Computed values

PBEsol on HSE06 geometries run on wurtzite AlN (P63mc), Sb_N, charge +1, spin 1/2, about C3v symmetry, nucleus: Al with 4 N at 1.88 to 1.89 Å, 4.56 Å from the atom with the most spin, mean of 6 alike finished: quadrupole coupling eQVzz/h of ²⁷Al = 0.90 MHz, net spin on the atom (in its Voronoi cell) = 0.002 electrons
DD-PBE0 on HSE06 geometries run on α-Al2O3 (R-3c), C on O's site next to Cl on O's site, charge 0, spin 1/2, about C1 symmetry, nucleus: Al with 5 O at 1.86 to 2.08 Å and 1 C at 1.90 Å, 1.9 Å from the atom with the most spin finished: quadrupole coupling eQVzz/h of ²⁷Al = -15.5 MHz, net spin on the atom (in its Voronoi cell) = 0.018 electrons
HSE06 run on monoclinic ZrO2 (P21/c), Al on Zr's site next to Ge on Zr's site, charge 0, spin 1/2, about C1 symmetry, nucleus: Al with 6 O at 1.88 to 2.01 Å, part of the defect, 1.93 Å from the atom with the most spin (remark: a lower, rearranged state exists) finished: quadrupole coupling eQVzz/h of ²⁷Al = 3.83 MHz, field-gradient asymmetry η = 0.29, net spin on the atom (in its Voronoi cell) = -0.007 electrons, net s spin on the atom (in its PAW sphere) = -0.002 electrons, net p spin on the atom (in its PAW sphere) = -0.004 electrons, net d spin on the atom (in its PAW sphere) = -0.001 electrons